Simulation summary

[optB88-vdW] CsKLiLaCl6 (space group I-4m2) (remark: doubtful: it includes the strain energy of another functional's geometry): energy of mixing ΔE_mix (reference states: Cs₂LiLaCl₆ and K₂LiLaCl₆, both in space group Fm3̄m) = 1.649 meV/atom